LuFe4Si2 (Pnnm), no spin
functional: DFT (r2SCAN)
ΔEf: -0.1 eV/atom

Co2RhPd2 (I4/mmm, #139)
functional: DFT (r2SCAN)
maximum magnetic moment on an individual atom: 2.27 μ_B
magnetisation μ0M: 1.03 T
absolute DOS spin polarization at EF: 63 %
lowest energy among non-FM spin configurations, referenced to FM: 24 meV per magnetic atom